First-principles data

We ran the Bethe-Salpeter equation (on r2SCAN's bands) on CsCuSe (space group Cmcm) and found that its binding energy of the lowest singlet exciton by the Bethe-Salpeter equation is 0.578 eV, its height of the first bright exciton above the lowest singlet is 337 meV, its separation of the lowest singlet from the first that isn't dark is 0.000 meV, its total oscillator strength of the first bright exciton is 0.87 per nm³, its best-polarised oscillator strength of the first bright exciton is 2.6 per nm³ and its height of the lowest singlet exciton above the lowest triplet is 27.5 meV.
When TiSnF6 (space group R-3, rhombohedral) is calculated with the Bethe-Salpeter equation (on r2SCAN's bands), the binding energy of the lowest singlet exciton by the Bethe-Salpeter equation is 1.032 eV, the height of the first bright exciton above the lowest singlet is 0.000 meV, the total oscillator strength of the first bright exciton is 0.71 per nm³, the best-polarised oscillator strength of the first bright exciton is 2.1 per nm³ and the height of the lowest singlet exciton above the lowest triplet is 68.9 meV.
We ran the Bethe-Salpeter equation (on r2SCAN's bands) on K2Sb2B2O7 (space group P-3m1, trigonal) (gap: G0W0) and found that its binding energy of the lowest singlet exciton by the Bethe-Salpeter equation is 0.801 eV, its height of the first bright exciton above the lowest singlet is 25 meV, its total oscillator strength of the first bright exciton is 6.57 per nm³, its best-polarised oscillator strength of the first bright exciton is 9.9 per nm³ and its height of the lowest singlet exciton above the lowest triplet is 495.3 meV.
We ran the Bethe-Salpeter equation (on r2SCAN's bands) on Ge(NH3)Br2 (space group Cm, monoclinic) and found that its binding energy of the lowest singlet exciton by the Bethe-Salpeter equation is 0.812 eV, its height of the first bright exciton above the lowest singlet is 0.000 meV, its total oscillator strength of the first bright exciton is 2.85 per nm³ and its height of the lowest singlet exciton above the lowest triplet is 709.5 meV.
We ran the Bethe-Salpeter equation (on r2SCAN's bands) on α-lithium iodate and found that its binding energy of the lowest singlet exciton by the Bethe-Salpeter equation is 1.209 eV, its height of the first bright exciton above the lowest singlet is 56 meV, its separation of the lowest singlet from the first that isn't dark is 56 meV, its total oscillator strength of the first bright exciton is 2.22 per nm³, its best-polarised oscillator strength of the first bright exciton is 3.3 per nm³ and its height of the lowest singlet exciton above the lowest triplet is 570.8 meV.
When CsRbCu2O2 (space group Amm2) is calculated with the Bethe-Salpeter equation (on r2SCAN's bands), the binding energy of the lowest singlet exciton by the Bethe-Salpeter equation is 0.636 eV and the height of the lowest singlet exciton above the lowest triplet is 112.4 meV.
We ran the Bethe-Salpeter equation (on r2SCAN's bands) on boron thiophosphate (space group I222, orthorhombic) and found that its binding energy of the lowest singlet exciton by the Bethe-Salpeter equation is 0.737 eV and its height of the lowest singlet exciton above the lowest triplet is 234.5 meV.
We ran the Bethe-Salpeter equation (on r2SCAN's bands) on Cs2NaScH6 (space group Fm-3m, cubic) and found that its binding energy of the lowest singlet exciton by the Bethe-Salpeter equation is 1.529 eV, its height of the first bright exciton above the lowest singlet is 127 meV, its total oscillator strength of the first bright exciton is 3.24 per nm³, its best-polarised oscillator strength of the first bright exciton is 3.2 per nm³ and its height of the lowest singlet exciton above the lowest triplet is 261.4 meV.
When CdTi(BO3)2 (space group P312) (gap: G0W0) is calculated with the Bethe-Salpeter equation (on r2SCAN's bands), the binding energy of the lowest singlet exciton by the Bethe-Salpeter equation is 0.891 eV, the height of the first bright exciton above the lowest singlet is 95 meV, the separation of the lowest singlet from the first that isn't dark is 0.000 meV, the total oscillator strength of the first bright exciton is 1.07 per nm³, the best-polarised oscillator strength of the first bright exciton is 1.6 per nm³ and the height of the lowest singlet exciton above the lowest triplet is 217.7 meV.
We ran the Bethe-Salpeter equation (on r2SCAN's bands) on Cs3ZnH5 (space group I4/mcm, tetragonal) and found that its binding energy of the lowest singlet exciton by the Bethe-Salpeter equation is 0.421 eV.
We ran the Bethe-Salpeter equation (on r2SCAN's bands) on Si(OH)2F2 (space group P21/c) (gap: G0W0) and found that its binding energy of the lowest singlet exciton by the Bethe-Salpeter equation is 1.167 eV, its height of the first bright exciton above the lowest singlet is 0.000 meV, its separation of the lowest singlet from the first that isn't dark is 0.000 meV, its total oscillator strength of the first bright exciton is 0.23 per nm³, its best-polarised oscillator strength of the first bright exciton is 0.7 per nm³ and its height of the lowest singlet exciton above the lowest triplet is 307.7 meV.
When AlIBr4 (space group C2, monoclinic) is calculated with the Bethe-Salpeter equation (on r2SCAN's bands), the binding energy of the lowest singlet exciton by the Bethe-Salpeter equation is 1.800 eV, the height of the first bright exciton above the lowest singlet is 1304 meV, the total oscillator strength of the first bright exciton is 0.19 per nm³, the best-polarised oscillator strength of the first bright exciton is 0.6 per nm³ and the height of the lowest singlet exciton above the lowest triplet is 663.8 meV.
When lithium hydroxide (space group P4/nmm, tetragonal) is calculated with the Bethe-Salpeter equation (on r2SCAN's bands), the binding energy of the lowest singlet exciton by the Bethe-Salpeter equation is 1.521 eV, the height of the first bright exciton above the lowest singlet is 0.000 meV, the separation of the lowest singlet from the first that isn't dark is 0.000 meV, the total oscillator strength of the first bright exciton is 4.82 per nm³, the best-polarised oscillator strength of the first bright exciton is 7.2 per nm³ and the height of the lowest singlet exciton above the lowest triplet is 272.7 meV.
We ran the Bethe-Salpeter equation (on r2SCAN's bands) on Ag2Cr2O7 (space group C2/m) and found that its binding energy of the lowest singlet exciton by the Bethe-Salpeter equation is 0.274 eV, its height of the first bright exciton above the lowest singlet is 42 meV, its separation of the lowest singlet from the first that isn't dark is 4 meV, its total oscillator strength of the first bright exciton is 0.29 per nm³, its best-polarised oscillator strength of the first bright exciton is 0.9 per nm³ and its height of the lowest singlet exciton above the lowest triplet is 43.8 meV.
We ran the Bethe-Salpeter equation (on r2SCAN's bands) on K2PdH4F8 (space group P-1, triclinic) and found that its binding energy of the lowest singlet exciton by the Bethe-Salpeter equation is 4.875 eV, its separation of the lowest singlet from the first that isn't dark is 3916 meV and its height of the lowest singlet exciton above the lowest triplet is 693.1 meV.
We ran the Bethe-Salpeter equation (on r2SCAN's bands) on Li2O2 (space group P-62m) (gap: G0W0) and found that its binding energy of the lowest singlet exciton by the Bethe-Salpeter equation is 2.693 eV, its separation of the lowest singlet from the first that isn't dark is 0.000 meV and its height of the lowest singlet exciton above the lowest triplet is 1124.0 meV.
When HgSeO2F (space group P-1, triclinic) is calculated with the Bethe-Salpeter equation (on r2SCAN's bands), the binding energy of the lowest singlet exciton by the Bethe-Salpeter equation is 1.295 eV, the height of the first bright exciton above the lowest singlet is 93 meV, the total oscillator strength of the first bright exciton is 0.24 per nm³, the best-polarised oscillator strength of the first bright exciton is 0.7 per nm³ and the height of the lowest singlet exciton above the lowest triplet is 644.7 meV.
When xenotime yttrium phosphate is calculated with the Bethe-Salpeter equation (on r2SCAN's bands), the binding energy of the lowest singlet exciton by the Bethe-Salpeter equation is 1.243 eV, the height of the first bright exciton above the lowest singlet is 134 meV, the total oscillator strength of the first bright exciton is 6.39 per nm³ and the height of the lowest singlet exciton above the lowest triplet is 121.4 meV.
When selenium dioxide (space group P4_2/mbc, tetragonal) is calculated with the Bethe-Salpeter equation (on r2SCAN's bands), the binding energy of the lowest singlet exciton by the Bethe-Salpeter equation is 1.281 eV, the height of the first bright exciton above the lowest singlet is 24 meV, the separation of the lowest singlet from the first that isn't dark is 24 meV, the total oscillator strength of the first bright exciton is 3.47 per nm³, the best-polarised oscillator strength of the first bright exciton is 10.4 per nm³ and the height of the lowest singlet exciton above the lowest triplet is 577.8 meV.
When PaON (space group F-43m, cubic) is calculated with the Bethe-Salpeter equation (on r2SCAN's bands), the binding energy of the lowest singlet exciton by the Bethe-Salpeter equation is 0.267 eV, the height of the first bright exciton above the lowest singlet is 54 meV, the total oscillator strength of the first bright exciton is 2.11 per nm³, the best-polarised oscillator strength of the first bright exciton is 2.1 per nm³ and the height of the lowest singlet exciton above the lowest triplet is 95.7 meV.
We ran the Bethe-Salpeter equation (on r2SCAN's bands) on potassium tribromide (space group R-3m, rhombohedral) and found that its binding energy of the lowest singlet exciton by the Bethe-Salpeter equation is 1.924 eV, its height of the first bright exciton above the lowest singlet is 1214 meV and its height of the lowest singlet exciton above the lowest triplet is 550.3 meV.
We ran the Bethe-Salpeter equation (on r2SCAN's bands) on Cs3MgH5 (space group I4/mcm, tetragonal) and found that its binding energy of the lowest singlet exciton by the Bethe-Salpeter equation is 0.534 eV.
We ran the Bethe-Salpeter equation (on r2SCAN's bands) on Na2NiO2 (space group Cmc2_1, orthorhombic) and found that its binding energy of the lowest singlet exciton by the Bethe-Salpeter equation is 2.138 eV, its height of the first bright exciton above the lowest singlet is 1464 meV, its total oscillator strength of the first bright exciton is 0.24 per nm³, its best-polarised oscillator strength of the first bright exciton is 0.7 per nm³ and its height of the lowest singlet exciton above the lowest triplet is 922.7 meV.
We ran the Bethe-Salpeter equation (on r2SCAN's bands) on NaTiO(PO4) (space group Cc, monoclinic) (gap: HSE06) and found that its binding energy of the lowest singlet exciton by the Bethe-Salpeter equation is 1.650 eV, its height of the first bright exciton above the lowest singlet is 365 meV, its separation of the lowest singlet from the first that isn't dark is 0.000 meV, its total oscillator strength of the first bright exciton is 0.34 per nm³, its best-polarised oscillator strength of the first bright exciton is 1.0 per nm³ and its height of the lowest singlet exciton above the lowest triplet is 181.0 meV.